Within HSE06, Zr_Er in xenotime ErPO4 (remark: 4f levels left out) is found to have an acceptor level (0/-1) below E_c of 0.63 eV. trigonal ordered Mg0.2Zn0.8Te (P3m1) was studied in HSE06 + SOC, where its undoped electrical conductivity over relaxation time at 900 K equals 1.1e-05 ×10¹⁸ per Ω m s. P-type carriers in orthorhombic AgCuS (Pnma) was studied in r²SCAN + SOC (remark: The undoped crystal's own electrons and holes change the coefficient by 10 μV/K or more up to 10¹⁸ per cm³ at 600 K and up to 10¹⁹ at 900 K, and the second set's often at heavier doping and lower temperature too. Those values, of which some even have their sign reversed, hang on the gap, and on giving electrons and holes the same relaxation time. r2SCAN usually makes a gap too narrow), where its thermoelectric power (TEP) at 600 K with doping of 1e+18 per cubic centimetre equals 561 uV/K. MgCN2 (R-3m) (at 300 K) was studied in r2SCAN, where its 50% quantile of the κ_L-weighted phonon frequency distribution equals 170 1/cm and its 90% quantile of the κ_L-weighted phonon frequency distribution equals 280 1/cm. Within HSE06 + SOC, Zr3AlC2 MAX phase (P63/mmc) is found to have a Seebeck coefficient α at 300 K without doping of 4 uV/K, a Seebeck coefficient α at 600 K without doping of 9 uV/K and a Seebeck coefficient α at 900 K without doping of 13 uV/K. Within r2SCAN, tetragonal Ti2AuGa (P4/mmm) is found to have a Θ_CW of 164 K. 197Au Mössbauer spectroscopy of tetragonal Zr12AuAl3 (P4/mmm) was studied in r2SCAN, where its electric quadrupole splitting at the gold nucleus equals 0.14 mm/s. tetragonal SrFeAgP (P4/nmm) was studied in r²SCAN + SOC, where its m_orb(Fe) for M ∥ [1 −1 0] equals 0.060 Bohr magnetons and its Fe orbital magnetic moment (spin quantization axis along c) equals 0.052 Bohr magnetons. Within r²SCAN with HSE06 band edges, v_O in monoclinic LaVO4 (P21/c) (Wyck. 4e, frac. coords 0.39 0.22 0.12, defect's lowest-energy growth limit) (remark: further charges may be stable) is found to have an E_f(q = 0, E_F = E_VBM) of 1.56 eV. Within r²SCAN+rVV10, Ba3AgU2S9 (P3m1) is found to have a cell volume per atom of 26.7 A^3/atom. Within r²SCAN with HSE06 band edges, Cu_Mg in zinc-blende MgS (at the allowed chemical potentials that minimize its formation energy) is found to have an E_f(q = +3, E_F = E_VBM) of 0.88 eV and an E_f(q = +2, E_F = E_VBM) of 0.38 eV. Within r²SCAN+rVV10, triclinic KRuBr5 (P-1) is found to have a number of 3p electrons per potassium atom in filled states of 6.0, a K 3p-band center vs. VBM (occupied states) of -12.79 eV, a number of 4d electrons per ruthenium atom in filled states of 6.6, a Ru 4d-band center vs. VBM (occupied states) of -3.04 eV, a number of 4p electrons per bromine atom in filled states of 5.3 and a Br 4p-band center vs. VBM (occupied states) of -2.36 eV. rhombohedral BaTi4Te8 (R-3m) was studied in r²SCAN + SOC, where its anisotropy constant K equals -1.95 MJ/m³ and its E_MAE equals -1.3 meV per magnetic atom. Within r²SCAN+rVV10 and r²SCAN, tetragonal AgCd2GaTe4 (I-42m) is found to have an effective mass of the hole polaron of 0.39 m0. orthorhombic La2NiIr (Amm2) was studied in r2SCAN, where its size of the Ir NMR quadrupolar coupling C_Q equals 311 MHz and its highest Ir NQR frequency equals 157 MHz. Within r2SCAN, hexagonal YPt6B2 (P6/mmm) is found to have an electric field gradient V_zz at Pt of 16.2 ×10²¹ V/m², a η of the EFG at Pt of 0.24 and an electric field gradient V_zz at B of -0.12 ×10²¹ V/m².